First-principles data

Q: What does DFT (r2SCAN) give for substitutional Ga on the Si site at the Si-core 90° Shockley partial in the basal plane of silicon carbide (P6_3mc) (4H polytype, Burgers vector 1/3⟨1-100⟩, line along ⟨11-20⟩, glide plane (0001), core structure: glide set, with the single-period reconstruction, one defect per 12.3 Å of line) (remark: this method missed its lab check in Si)?
A: The binding energy to the dislocation (positive if they attract, charge -1) is 0.43 eV and the binding energy to the dislocation (positive if they attract, charge 0) is 1.44 eV.

Task: estimate the rev-vdW-DF2 + harmonic transition-state theory result for outward migration of nitrogen at Ru(10-10) (θ_N = 10.1 nm⁻² (7 atoms/cell), least-bound atom, IS: lowest minimum at depth 2.15–4.3 Å, FS: lowest subsurface minimum at depth ≤ 2.15 Å, rest of the adlayer still adsorbed) (remark: not checked against measurements; the saddle leads to a state with another adatom moved).
Answer: log10 of the rate constant in s⁻¹ (200 °C) 1.1, log10 of the rate constant in s⁻¹ (300 °C) 3.2 and log10 of the rate constant in s⁻¹ (400 °C) 4.6

Q: What does LAK on r²SCAN geometries give for AlN (P63mc) at a doping level of 1.3×10²¹ cm⁻³ (2.78% substitution of Al by Tl) (neutral dopants in a periodic supercell, undoped r2SCAN lattice parameters, without SOC) (remark: not checked against measurements)?
A: The number of free carriers per dopant in the host's bands is 0.00.

Q: What does r²SCAN+rVV10 on rev-vdW-DF2 geometries give for an ordered monolayer of the phosphonic acid C18H39O3P (R-PO(OH)2 → RPO3H* + H*, R = octadecyl, H* on a surface anion) on bare RuO2(110) (remark: not checked against measurements; r2SCAN+rVV10's magnetism here may be an artefact; a small difference, which magnifies errors; at one density or more, a proton has passed between the heads, so the equation gives their average form; at one density or more, without spin, though the layer may be magnetic)?
A: The reaction energy per added molecule (on going from 2.55 to 3.40 per nm², negative if favourable) is -3.2 eV.

Task: estimate the r²SCAN-D4/SMD//B3LYP-D4 result for the aqueous cleavage of the Ta-O bond of TaO(OH)2-OTaO(OH)2 (a cluster model of Ta2O5) by water (no further explicit waters, etchant at 1 mol/L, hydrolysis) (remark: this method missed its lab check; the metal has fewer neighbors than in many solids, so may react far more easily than its film; the metal may hold too few waters; ωB97M-V's barriers on metals are below measured ones; forms with a further bridge, which can be much lower, were left out).
Answer: Gibbs energy barrier at 25 °C (largest rise from the reactants or any minimum reached first) 46.3 kJ/mol and log10 of the Eyring rate per bond in s⁻¹ (25 °C, in pure water) 4.7

Task: estimate the hybrid DFT (HSE06) result for aluminum-site silver in In3AlAs4 (P-43m) (alloy with an ordered atomic arrangement).
Answer: zero phonon line (electron capture at charge -1) 0.54 eV, relaxation energy (electron capture at charge -1) 0.14 eV, mean phonon energy (electron capture at charge -1) 18 meV, lower bound on the Huang Rhys factor (electron capture at charge -1) 8.2, classical barrier to nonradiative capture (electron capture at charge -1) 0.27 eV and emission peak if radiative (electron capture at charge -1) 0.39 eV

Q: What does HSE06 on r²SCAN geometries give for Fe interstitial in a-HfO2 (charge +1, Fermi level at the gap centre, ⟨lowest-energy site⟩ averaged over the simulation cells) (remark: not checked against measurements; a learned potential made the glass; the glass settled further in some cells)?
A: The solution energy (against a free Fe atom) is -2.92 eV.

Q: What does RPBE//rev-vdW-DF2 give for Ti(N(CH3)2)4 + 6 SiH2I2 → TiSi2 + 4 SiHI3 + 4 CH3NCH2 + 6 H2, with TiSi2 as the solid and all other species gaseous (remark: this method missed its lab check, putting depositions too far uphill)?
A: The electronic reaction energy is 4.11 eV, the reaction free energy with each gas at 1 bar (200 °C) is -0.74 eV, the reaction free energy with each gas at 1 bar (300 °C) is -1.59 eV and the reaction free energy with each gas at 1 bar (400 °C) is -2.45 eV.

Q: What does HISS give for zinc-site gold in zinc oxide (net magnetization 1 μB (q = +2), 0 μB (q = +1)) (remark: this method missed its lab check)?
A: The transition level above valence band (+2/+1) is 0.43 eV and the transition level below conduction band (+2/+1) is 3.03 eV.

Q: What does hybrid DFT (HSE06) give for a complex of gallium-site manganese and gallium-site boron in gallium nitride (ground-state structure at each charge state q) (remark: not checked against measurements)?
A: The lowest principal value of the elastic dipole (positive if it expands the crystal) (charge -1, Fermi level at the valence band top) is -13.5 eV, the middle principal value of the elastic dipole (positive if it expands the crystal) (charge -1, Fermi level at the valence band top) is -10.7 eV and the highest principal value of the elastic dipole (positive if it expands the crystal) (charge -1, Fermi level at the valence band top) is -10.2 eV.

Q: What does r²SCAN+rVV10 give for a substrate-free ZrO2 film with a thickness of 6 cation layers, cut parallel to the (010) plane of the polar Pca21 crystal (c-polar, 2×1 surface cell (54 Å²), clean faces, 1 La_Zr + 1 H_i, both at the outermost cation layer) (remark: not checked against measurements)?
A: The mean change on doping in the bond vectors of cation layer 1 (counted from the face near the dopants) is 0.29 Å, the mean change on doping in the bond vectors of cation layer 2 (counted from the face near the dopants) is 0.21 Å, the mean change on doping in the bond vectors of cation layer 3 (counted from the face near the dopants) is 0.08 Å, the mean change on doping in the bond vectors of cation layer 4 (counted from the face near the dopants) is 0.02 Å, the mean change on doping in the bond vectors of cation layer 5 (counted from the face near the dopants) is 0.01 Å and the mean change on doping in the bond vectors of cation layer 6 (counted from the face near the dopants) is 0.00 Å.

Q: What does DFT (r2SCAN) give for a dangling bond of O3≡Si• type near the SiO2/Si0.75Ge0.25(001) interface (Si0.75Ge0.25 strained to Si) (3.6 Å into the amorphous SiO2 from interface 2, total charge 0, reaction: Si• + H2S → Si-SH + H) (remark: one path at one site in one model; only H's modes are counted, with one too many at the saddle; not checked against measurements)?
A: The zero-point correction to the forward barrier (with hydrogen) is -0.148 eV, the zero-point correction to the forward barrier (with deuterium) is -0.105 eV, the zero-point correction to the reverse barrier (with hydrogen) is 0.031 eV, the zero-point correction to the reverse barrier (with deuterium) is 0.022 eV, the zero-point correction to the reaction energy (with hydrogen) is -0.179 eV and the zero-point correction to the reaction energy (with deuterium) is -0.127 eV.

Q: What does r²SCAN+rVV10 give for a surface Hf atom (bonded to 4 O and 4 F; 2.4 Å below the adsorbate-free surface's top heavy atom) beside reacted AlHMe2 (split into CH3Al (on F) and CH4 (with no bond to the surface)) on fluorinated (-111) face of monoclinic-phase HfO2 carrying 18.3 fluorine atoms per square nanometer (θ = 0.76 nm⁻²) (remark: the surface is metastable, as it has a lower form; other products may be lower)?
A: The shortest bond length Hf-O is 2.08 Å, the longest bond length Hf-O is 2.21 Å, the shortest bond length Hf-F is 2.17 Å and the longest bond length Hf-F is 2.36 Å.

Q: What does RPBE + transition-state theory with a kT/h prefactor give for a near-interface Si dangling bond with three C back-bonds at SiO2/4H-SiC(11-20) (0.8 Å into the 4H-SiC from interface 1, total charge 0, reaction: Si-H + HF → Si-F + H2) (remark: one path at one site in one model; not checked against measurements)?
A: The log10 of the zero-point-corrected forward rate per second (at 125 °C) is -9.1, the log10 of the zero-point-corrected forward rate per second (at 400 °C) is 0.1, the log10 of the zero-point-corrected reverse rate per second (at 125 °C) is -1.4 and the log10 of the zero-point-corrected reverse rate per second (at 400 °C) is 4.7.

Task: estimate the DD-PBE0 on HSE06 geometries result for Be on B's site next to C on B's site in h-BN (P63/mmc) (at the measured lattice, charge -1, spin 1/2, about Cs symmetry).
Answer: net spin on all the B atoms 0.35 electrons, net spin on all the Be atoms 0.01 electrons, net spin on all the C atoms 0.51 electrons and net spin on all the N atoms 0.13 electrons

Task: estimate the r²SCAN on r²SCAN+rVV10 geometries result for 2H-MoTe2:Zr (P63/mmc, [Zr] = 5.4×10²⁰ cm⁻³, 4.17% of Mo sites) (layered bulk, q = 0 dopants in a periodic supercell, cell fixed at the host r2SCAN+rVV10 lattice, dopant site mm2, spin-orbit coupling not included) (remark: not checked against measurements; another form is close in energy, and other methods may prefer it; its carriers are neither clearly free nor bound).
Answer: shift on doping of the lowest level into which the conduction band edge splits (majority spin) -0.207 eV, spectral weight of the lowest level into which the conduction band edge splits (majority spin) 15 %, shift on doping of the second-lowest level into which the conduction band edge splits (majority spin) 0.004 eV, spectral weight of the second-lowest level into which the conduction band edge splits (majority spin) 35 %, shift on doping of the third-lowest level into which the conduction band edge splits (majority spin) 0.062 eV and spectral weight of the third-lowest level into which the conduction band edge splits (majority spin) 41 %